Calculated properties

When Bi2LiNaO6 [#146] is calculated with SevenNet-l3i5 (machine-learned potential), the Voigt–Reuss–Hill shear modulus is 20.73 GPa, the E_VRH is 54.98 GPa, the elastic constant C11 is 145.1 GPa, the elastic constant C12 is 73.23 GPa, the elastic constant C13 is 19.71 GPa and the elastic constant C33 is 50.54 GPa.